First-principles data

According to PET-OMAD-S (machine-learned potential), trigonal tantalum molybdenum nitride TaMoN$_{2}$ in P3m1, No. 156 (-1% uniaxial strain along [0001]) has a V/N of 10.2 Å³ per atom.
At the DFT (PBE) level, monoclinic NbPtS$_{2}$Se$_{2}$ in P2/m, No. 10 shows a DOS at the Fermi level of 0.725 states/eV per atom.
According to rSCAN, cubic SrHfO3 in Pm-3m (at 9 GPa) has an effective mass of electrons of 0.46 m_e.
At the DFT (PBEsol) level, monoclinic scandium indium aluminum nitride Sc$_{3}$InAlN$_{5}$ in Cm, No. 8 (+3.6% biaxial strain in the (100) plane, other dimensions held) shows a directional harmonic mean hole mass ⟨1/m$_{h}$*⟩⁻¹ of 0.527 m_e.